Simulation summary

With transition-state theory on ωB97M-V//r2SCAN+rVV10, we obtain for the etch step (*Si)2SiF2 + HF(g) + H2O(g) → (*Si)SiF3 + *SiH + H2O(g) (HF breaking the Si-Si back bond, with H2O as the proton's relay; once the site has reacted with 1 HF) on H-terminated Si(111) with one H per top-layer Si atom (1.15 nm² slab cell) (remark: r2SCAN+rVV10 missed its lab check on barriers; a lower path may exist) a log10 of the rate constant of crossing the barrier in s⁻¹ (from the adsorbed state, 25 °C) of -14.8, a log10 of the rate constant of crossing the barrier in s⁻¹ (from the adsorbed state, 250 °C) of -3.9 and a log10 of the rate constant of crossing the barrier in s⁻¹ (from the adsorbed state, 600 °C) of 1.8.